Computed values

## hexagonal ScIn$_3$C$_3$ in #194
GW (G₀W₀@r2SCAN) results
calculated E$_g$^dir: 0.992 eV

## HfIrSi in Pnma
DFT (r2SCAN) results
enthalpy of formation: -1.16 eV/atom

## Hf2Ge in I4/mcm, +3% uniaxial strain along [110], other dimensions held
r2SCAN+D3(BJ)+SOC results
N(E) within ~0.2 eV of E$_F$: 0.379 states/eV per atom
uniaxial normal stress (compression negative): 7.256 GPa

## monoclinic ordered HfSi$_{0.5}$Ge$_{1.5}$ in #5
AM05 results
N(E) within ~0.2 eV of E$_F$: 0.322 states/eV per atom

## orthorhombic NbMoNi$_2$Co$_4$ in #65
DFT-PBEsol results
calculated density: 9.811 g cm⁻³
mean NN distance: 2.492 Å
length of lattice vector a: 6.983 Å
cell parameter along the b axis: 7.250 Å
c-axis lattice parameter: 3.624 Å
mean bond length between the Ni site and its 12 nearest neighbours: 2.532 Å

## Pb3Hg2Se2Te3 in Immm
DFT (r2SCAN) results
N(E) within ~0.2 eV of E$_F$: 0.136 states/eV per atom

## rhombohedral SbN$_9$ in #148
PBEsol+D3(BJ) results
calculated E$_g$^dir: 2.876 eV

## monoclinic Ag$_2$VGaO$_4$ in #12
DFT-PBEsol results
enthalpy of formation: -1.44 eV/atom